DFT results

At the r2SCAN+rVV10 level, a neutral S atom on Si's site in clean Si(001)-2×1, strained by +3.0% in its plane (2.51 nm² cell) (remark: a bare dimer is flat rather than buckled in some state; on this stretched face a flat dimer may be lower; the dopant has lost some of that site's bonds; the reference's carrier lies at the surface, so it depends on that one's depth) shows a mean S–host bond distance at a ninth-layer site of 2.38 angstrom.